Crystal & Space group & Theory & Remark & ΔH_f [eV/atom] \\
\hline
hexagonal CaMgAl & P-62m & rev-vdW-DF2 & doubtful: it includes the strain energy of another functional's geometry & -0.22 \\